VRuIrZn (space group F-43m); r²SCAN; electrons per atom (filled shells, Zn 3d): 9.9; band centre from the Fermi level (filled shells, Zn 3d): -7.58 eV
BaCaAu2In (space group I-4m2); r²SCAN; electrons per atom (filled shells, Ba 5p): 6.0; band centre from the Fermi level (filled shells, Ba 5p): -14.09 eV; electrons per atom (filled shells, Au 5d): 9.8; band centre from the Fermi level (filled shells, Au 5d): -4.69 eV; electrons per atom (filled shells, In 5s): 1.6; band centre from the Fermi level (filled shells, In 5s): -5.35 eV
Pr2Ni12P7 (space group P-6); r²SCAN; electrons per atom (filled shells, Pr 5d): 2.6; band centre from the Fermi level (filled shells, Pr 5d): -3.44 eV; electrons per atom (filled shells, Ni 3d): 8.9; band centre from the Fermi level (filled shells, Ni 3d): -2.33 eV; electrons per atom (filled shells, P 3p): 3.8; band centre from the Fermi level (filled shells, P 3p): -5.15 eV
ScHf3Zr2 (space group P-62m); r²SCAN; electrons per atom (filled shells, Sc 3d): 1.8; band centre from the Fermi level (filled shells, Sc 3d): -1.31 eV; electrons per atom (filled shells, Hf 5d): 3.0; band centre from the Fermi level (filled shells, Hf 5d): -1.49 eV; electrons per atom (filled shells, Zr 4d): 3.1; band centre from the Fermi level (filled shells, Zr 4d): -1.45 eV
La2Ir3AuSn4 (space group P-4m2); r²SCAN; electrons per atom (filled shells, Au 5d): 9.6; band centre from the Fermi level (filled shells, Au 5d): -5.23 eV; electrons per atom (filled shells, Sn 5s): 1.4; band centre from the Fermi level (filled shells, Sn 5s): -7.97 eV; electrons per atom (filled shells, Sn 5p): 2.7; band centre from the Fermi level (filled shells, Sn 5p): -3.36 eV
Y3Ag4Al2 (space group C2/m); r²SCAN; electrons per atom (filled shells, Y 4d): 2.0; band centre from the Fermi level (filled shells, Y 4d): -2.06 eV; electrons per atom (filled shells, Ag 4d): 9.7; band centre from the Fermi level (filled shells, Ag 4d): -5.25 eV; electrons per atom (filled shells, Al 3p): 2.7; band centre from the Fermi level (filled shells, Al 3p): -2.13 eV
LaCuIn4 (space group Cmcm); r²SCAN; electrons per atom (filled shells, La 5d): 2.3; band centre from the Fermi level (filled shells, La 5d): -2.30 eV; electrons per atom (filled shells, La 4f): 0.2; band centre from the Fermi level (filled shells, La 4f): -1.23 eV; electrons per atom (filled shells, Cu 3d): 9.7; band centre from the Fermi level (filled shells, Cu 3d): -3.60 eV
Ta3MoS6 (space group P6322); r²SCAN; electrons per atom (filled shells, Ta 5d): 4.0; electrons per atom (filled shells, Mo 4d): 5.3; band centre from the Fermi level (filled shells, Mo 4d): -3.03 eV; electrons per atom (filled shells, S 3p): 4.4; band centre from the Fermi level (filled shells, S 3p): -4.98 eV
Rh2PdSn (space group I4/mmm); r²SCAN; electrons per atom (filled shells, Sn 5p): 2.5; band centre from the Fermi level (filled shells, Sn 5p): -4.09 eV
Sr2Au5Zn5 (space group Pmmm); r²SCAN; electrons per atom (filled shells, Au 5d): 9.8; band centre from the Fermi level (filled shells, Au 5d): -4.89 eV; electrons per atom (filled shells, Zn 3d): 10; band centre from the Fermi level (filled shells, Zn 3d): -7.65 eV
Ac2ZnRhO6 (space group P21/c); r²SCAN; electrons per atom (filled shells, Ac 5f): 0.4; band centre from the valence band top (filled shells, Ac 5f): -3.23 eV; electrons per atom (filled shells, O 2p): 4.8; band centre from the valence band top (filled shells, O 2p): -3.10 eV
Cs3Sc3NpS8 (space group R-3m); r2SCAN+rVV10; electrons per atom (filled shells, Cs 5p): 6.0; band centre from the valence band top (filled shells, Cs 5p): -8.67 eV; electrons per atom (filled shells, Sc 3d): 1.6; electrons per atom (filled shells, Np 6d): 2.4; electrons per atom (filled shells, Np 5f): 3.9; band centre from the valence band top (filled shells, Np 5f): -0.80 eV
Y4FeZn (space group C2/c); r²SCAN; electrons per atom (filled shells, Y 4d): 2.2; band centre from the Fermi level (filled shells, Y 4d): -1.27 eV; electrons per atom (filled shells, Fe 3d): 6.8; band centre from the Fermi level (filled shells, Fe 3d): -2.18 eV; electrons per atom (filled shells, Zn 3d): 9.9; band centre from the Fermi level (filled shells, Zn 3d): -7.10 eV
Ba2SbO5 (space group Pnma); r²SCAN; electrons per atom (filled shells, Ba 5p): 5.9; band centre from the Fermi level (filled shells, Ba 5p): -10.42 eV; electrons per atom (filled shells, Sb 5s): 0.7; band centre from the Fermi level (filled shells, Sb 5s): -7.26 eV; electrons per atom (filled shells, Sb 5p): 1.0; band centre from the Fermi level (filled shells, Sb 5p): -3.94 eV
PrCdAsO (space group P4/nmm); r²SCAN; electrons per atom (filled shells, As 4p): 4.4; band centre from the valence band top (filled shells, As 4p): -2.26 eV; electrons per atom (filled shells, O 2p): 4.8; band centre from the valence band top (filled shells, O 2p): -3.75 eV
C14H14O3P2S (space group P-1); r2SCAN+rVV10; electrons per atom (filled shells, O 2p): 4.9; band centre from the valence band top (filled shells, O 2p): -3.49 eV; electrons per atom (filled shells, S 3p): 3.9; band centre from the valence band top (filled shells, S 3p): -2.38 eV
Cs2CoBr4Cl2 (space group Immm); r2SCAN+U+rVV10; electrons per atom (filled shells, Cl 3p): 5.5; band centre from the Fermi level (filled shells, Cl 3p): -2.01 eV
MgNiIrZn (space group F-43m); r²SCAN; electrons per atom (filled shells, Ni 3d): 9.0; band centre from the Fermi level (filled shells, Ni 3d): -1.42 eV; electrons per atom (filled shells, Ir 5d): 8.7; band centre from the Fermi level (filled shells, Ir 5d): -2.28 eV; electrons per atom (filled shells, Zn 3d): 10; band centre from the Fermi level (filled shells, Zn 3d): -6.87 eV
SnBi (space group P4/nmm); r2SCAN+rVV10; electrons per atom (filled shells, Bi 6p): 3.1; band centre from the Fermi level (filled shells, Bi 6p): -2.86 eV
NdNiGa (space group Pnma); r²SCAN; electrons per atom (filled shells, Ga 4p): 2.3; band centre from the Fermi level (filled shells, Ga 4p): -2.29 eV
Sr2Mg6Zn3 (space group P-62m); r²SCAN; electrons per atom (filled shells, Zn 3d): 10; band centre from the Fermi level (filled shells, Zn 3d): -7.30 eV
FeSnCl4 (space group P21/c); r2SCAN+U+rVV10; electrons per atom (filled shells, Fe 3d): 6.2; band centre from the valence band top (filled shells, Fe 3d): -3.68 eV; electrons per atom (filled shells, Sn 5s): 1.9; band centre from the valence band top (filled shells, Sn 5s): -4.77 eV; electrons per atom (filled shells, Sn 5p): 1.3; electrons per atom (filled shells, Cl 3p): 5.5
RuV3S6 (space group P6322); r²SCAN; electrons per atom (filled shells, Ru 4d): 7.0; band centre from the Fermi level (filled shells, Ru 4d): -3.04 eV; electrons per atom (filled shells, V 3d): 3.9; band centre from the Fermi level (filled shells, V 3d): -2.74 eV; electrons per atom (filled shells, S 3p): 4.4; band centre from the Fermi level (filled shells, S 3p): -4.52 eV
KUTiO5 (space group C2/c); r2SCAN+U; electrons per atom (filled shells, Ti 3d): 2.0; band centre from the valence band top (filled shells, Ti 3d): -3.42 eV; electrons per atom (filled shells, O 2p): 4.7; band centre from the valence band top (filled shells, O 2p): -2.85 eV
LaCuIn (space group P-62m); r²SCAN; electrons per atom (filled shells, In 5s): 1.2; band centre from the Fermi level (filled shells, In 5s): -5.59 eV; electrons per atom (filled shells, In 5p): 2.3; band centre from the Fermi level (filled shells, In 5p): -2.12 eV
HfPtGa (space group P-62m); r²SCAN; electrons per atom (filled shells, Ga 4p): 2.5; band centre from the Fermi level (filled shells, Ga 4p): -3.64 eV
LiV2O6H (space group C2/c); r²SCAN; electrons per atom (filled shells, V 3d): 2.9; band centre from the valence band top (filled shells, V 3d): -2.91 eV; electrons per atom (filled shells, O 2p): 4.8; band centre from the valence band top (filled shells, O 2p): -1.91 eV; electrons per atom (filled shells, H 1s): 0.3; band centre from the valence band top (filled shells, H 1s): -5.97 eV
C8H11ClCuN2O3S (space group P-1); r2SCAN+rVV10; electrons per atom (filled shells, Cl 3p): 5.6; band centre from the valence band top (filled shells, Cl 3p): -1.96 eV
SrYAu2 (space group P4/mmm); r²SCAN; electrons per atom (filled shells, Y 4d): 2.3; band centre from the Fermi level (filled shells, Y 4d): -2.63 eV; electrons per atom (filled shells, Au 5d): 9.7; band centre from the Fermi level (filled shells, Au 5d): -4.86 eV
BaSr4Fe5O15 (space group Cmmm); r2SCAN+U; electrons per atom (filled shells, Ba 5p): 5.9; band centre from the Fermi level (filled shells, Ba 5p): -10.20 eV; electrons per atom (filled shells, Fe 3d): 5.6; band centre from the Fermi level (filled shells, Fe 3d): -6.03 eV; electrons per atom (filled shells, O 2p): 5.1; band centre from the Fermi level (filled shells, O 2p): -2.51 eV
Li2CoCrS4 (space group C2/m); r²SCAN; electrons per atom (filled shells, Co 3d): 7.6; band centre from the valence band top (filled shells, Co 3d): -1.49 eV; electrons per atom (filled shells, Cr 3d): 4.7; band centre from the valence band top (filled shells, Cr 3d): -2.08 eV; electrons per atom (filled shells, S 3p): 4.8; band centre from the valence band top (filled shells, S 3p): -3.03 eV
C36H38N4O2 (space group C2); r2SCAN+rVV10; electrons per atom (filled shells, C 2p): 2.8; band centre from the valence band top (filled shells, C 2p): -5.38 eV; electrons per atom (filled shells, H 1s): 0.7; band centre from the valence band top (filled shells, H 1s): -5.91 eV; electrons per atom (filled shells, O 2p): 4.4; band centre from the valence band top (filled shells, O 2p): -5.32 eV